Formula; Space group; System; Method; Remark; Result
CdPbSTe; R3m, No. 160; with the lattice vectors of CdHgSTe; DFT-PBEsol; -; harmonic average of the effective mass of holes over crystal directions 0.650 m_e
BiAlO3; R3m; -; WC; -; harmonic average of the effective mass of holes over crystal directions 2.164 m_e
wurtzite MgTe; -; +1% isotropic strain within the (0001) plane; DFT-PBEsol; -; harmonic average of the effective mass of holes over crystal directions 0.391 m_e
Mg5S2Se2Te; I-4m2, No. 119; -; DFT-PBE; -; harmonic average of the effective mass of holes over crystal directions 0.682 m_e
InSe; -; 2D form, +2.4% in-plane uniaxial strain perpendicular to the shortest lattice vector, other dimensions fixed; DFT-PBE; doubtful; harmonic average of the effective mass of holes over crystal directions 3.303 m_e
Sr2ZrTiO6; Pmm2; at 6 GPa; SCAN; doubtful; harmonic average of the effective mass of holes over crystal directions 1.373 m_e
monoclinic HfO2; -; -1% isotropic strain within the (001) plane; PW91; doubtful; harmonic average of the effective mass of holes over crystal directions 2.551 m_e
GeSb2Se4; R3m, No. 160; -; r²SCAN+rVV10; doubtful: the gap is so narrow that the bands may be inverted; harmonic average of the effective mass of holes over crystal directions 0.187 m_e
Cs2HgSe; Fm-3m; -; DFT-PBEsol; -; "harmonic average of the effective mass of holes over crystal directions 0.874 m_e; arithmetic mean of the Voigt and Reuss shear moduli 8.27 GPa; E_Hill 21.24 GPa; c11 22.17 GPa; c12 13.49 GPa"
MgSnS2; P4/nmm; at 2 GPa; rVV10; -; harmonic average of the effective mass of holes over crystal directions 0.936 m_e
ZrTi2O6; C2; -1.5% biaxial strain in the (100) plane; DFT-PBEsol; doubtful; harmonic average of the effective mass of holes over crystal directions 2.198 m_e
Pb2BiTaO6; Amm2, No. 38; [001]–[100] shear strain: +1.12%; DFT (LDA); -; "harmonic average of the effective mass of holes over crystal directions 0.583 m_e; E(ε) − E(0) -0.078 meV per atom; stress in shear -0.131 GPa"
ScBi2GaO6; R3, No. 146; with the lattice vectors of ScBi2AlO6; DFT-PBEsol; doubtful; harmonic average of the effective mass of holes over crystal directions 3.468 m_e
Mg2GaAl3O8; C2/m, No. 12; under biaxial strain of -2.4% in the (100) plane, other dimensions fixed; DFT-PBE; doubtful; harmonic average of the effective mass of holes over crystal directions 1.661 m_e
LuNbO4; P-4m2, No. 115; -; WC; -; harmonic average of the effective mass of holes over crystal directions 1.439 m_e
W2SSe3; -; 2D form; DFT-r2SCAN; -; harmonic average of the effective mass of holes over crystal directions 0.421 m_e
Cs2Pt3S2Se2; Fmm2; +3% uniaxial strain along [100]; DFT (LDA); -; harmonic average of the effective mass of holes over crystal directions 1.107 m_e
YScGa2N4; Cm; -; DFT-PBE; doubtful; harmonic average of the effective mass of holes over crystal directions 0.580 m_e
MoS2; -; sheet; GFN1-xTB (tight binding); -; harmonic average of the effective mass of holes over crystal directions 1.138 m_e
CsAuCuI3; Ama2, No. 40; -; DFT-PBE; -; harmonic average of the effective mass of holes over crystal directions 1.661 m_e
Sr2OBr2; Cmmm, No. 65; -; WC; -; harmonic average of the effective mass of holes over crystal directions 1.317 m_e
InP3O9; Cc; +1.6% biaxial strain in the (001) plane; DFT-PBE; doubtful; harmonic average of the effective mass of holes over crystal directions 7.357 m_e
B3N2As; Cm; -; rev-vdW-DF2; -; "harmonic average of the effective mass of holes over crystal directions 0.329 m_e; arithmetic mean of the Voigt and Reuss shear moduli 83.05 GPa; E_Hill 207.7 GPa; Poisson's ratio ν_H in the Hill approximation 0.251; aggregate compressional wave velocity V_P 8.383 km s⁻¹"
Ta2O5; Cmmm, No. 65; under biaxial strain of -1.5% in the (010) plane, other dimensions fixed; DFT (LDA); -; "harmonic average of the effective mass of holes over crystal directions 1.957 m_e; average in-plane normal stress (+ tensile, − compressive) -9.945 GPa"